A surface Hf atom (bonded to 6 O, and to N of the adsorbate; 1.5 Å below the adsorbate-free surface's top heavy atom) beside the adsorbed product of the step O-Ta(NtBu)(NEt2)2* + H2O → O-Ta(NtBu)(NEt2)(OH)* + HNEt2 (earlier: Ta(NtBu)(NEt2)3 binds at O-H and loses NEt2 as HNEt2) on hydroxylated monoclinic HfO2(-111), with 2.3 terminal OH and 2.3 bridging OH per nm² (coverage 0.76 per nm²) was studied in PBEsol ΔSCF on r2SCAN+rVV10 geometries (remark: its lab check passed, but had no case like this; the product may have lower forms; less sure for a transition metal in a compound), where its XPS chemical shift of Hf 4f7/2 from the substrate component equals -0.10 eV.